First-principles data

1. Zr12C6AsP2Se3 (No. 189): BEEF-vdW (remark: doubtful: it includes the strain energy of another functional's geometry) formation energy -1.15 eV/atom
2. Pd2GaS3 (No. 8): r2SCAN formation energy -0.51 eV/atom
3. UOs2 (No. 194): HSE06 (remark: doubtful: it includes the strain energy of another functional's geometry) formation energy -0.10 eV/atom
4. Sr3Zn3Cd2InGa6 (No. 5): PBEsol formation energy -0.36 eV/atom
5. TaMoReS6 (No. 8), free-standing 2D crystal, layer count 1: rev-vdW-DF2 formation energy -0.95 eV/atom
6. niobium tetratelluride (No. 124): r2SCAN+SOC formation energy -0.36 eV/atom
7. Sc2LiGa2 (No. 127): r2SCAN formation energy -0.51 eV/atom
8. ordered W0.5Mo0.5 (No. 67): r2SCAN formation energy 0.00 eV/atom
9. ZrNbSe4 (No. 10), free-standing 2D crystal, layer count 1: HSE06+D3(BJ) (remark: doubtful: it includes the strain energy of another functional's geometry) formation energy -0.99 eV/atom
10. GaAl2AsSb2 (No. 8): PET-OMat-S (machine-learned potential) formation energy -0.23 eV/atom
11. ThNiSi (I41md): HSE06 (remark: doubtful: it includes the strain energy of another functional's geometry) formation energy -0.88 eV/atom
12. SrIn2Bi (Pmmn): rev-vdW-DF2 (remark: doubtful: it includes the strain energy of another functional's geometry) formation energy -0.35 eV/atom
13. CaSb (No. 194): r2SCAN formation energy -1.06 eV/atom
14. In2SnBr2I2 (No. 12): r2SCAN formation energy -0.76 eV/atom
15. ordered Ta0.5Nb0.5N (No. 189): PET-OMat-S (machine-learned potential) formation energy -1.18 eV/atom
16. Ca6IrAg5 (No. 65): PBEsol formation energy -0.27 eV/atom
17. zirconium tritelluride (No. 11): rev-vdW-DF2 formation energy -0.72 eV/atom
18. BeZn7Te8 (No. 38): SCAN+rVV10 (remark: doubtful: it includes the strain energy of another functional's geometry) formation energy -0.44 eV/atom
19. Zr2MoGe6 (No. 21): PET-OMAD-S (machine-learned potential) formation energy -0.49 eV/atom
20. TiNbMnRu (No. 216): OFR2 (remark: doubtful: it includes the strain energy of another functional's geometry) formation energy -0.41 eV/atom
21. Co3PtAl4 (R3): LDA (remark: doubtful: it includes the strain energy of another functional's geometry) formation energy -0.62 eV/atom
22. BaSeS (Cmcm): PET-OMat-S+D3(BJ) (machine-learned potential) formation energy -1.45 eV/atom
23. Pt4AuCu (No. 123): r2SCAN+SOC formation energy -0.02 eV/atom
24. HfZr3Mo4Si4 (Pm): AM05 (remark: doubtful: it includes the strain energy of another functional's geometry) formation energy -0.79 eV/atom